With DFT (r2SCAN), we obtain for In2Mg3Ba [No. 12] a real part ε1 of the complex permittivity for 633 nm light of -4.4 and an ε2 at 633 nm of 21.
With DFT (r2SCAN), we obtain for NiMoP8 [No. 163] a real part ε1 of the complex permittivity for 633 nm light of 9.8 and an ε2 at 633 nm of 23.
Calculations on Au4Sr2GeSb3 [No. 115] with r²SCAN+rVV10 yield a real part ε1 of the complex permittivity for 633 nm light of 3.7 and an ε2 at 633 nm of 16.
Calculations on GaZn3Hf4 [No. 25] with DFT (r2SCAN) yield a real part ε1 of the complex permittivity for 633 nm light of -0.71 and an ε2 at 633 nm of 12.
With DFT (r2SCAN), we obtain for ZnCo2La [No. 160] a real part ε1 of the complex permittivity for 633 nm light of -0.59 and an ε2 at 633 nm of 21.
Calculations on Ba2MgTaO6 [Fm-3m] with DFT (r2SCAN) yield a real part ε1 of the complex permittivity for 633 nm light of 2.5 and an ε2 at 633 nm of 0.17.
Calculations on ullmannite (NiSbS) with DFT (r2SCAN) yield a real part ε1 of the complex permittivity for 633 nm light of 6.2 and an ε2 at 633 nm of 16.
Calculations on ZnCu3Ti8 [No. 123] with DFT (r2SCAN) yield a real part ε1 of the complex permittivity for 633 nm light of 0.00 and an ε2 at 633 nm of 28.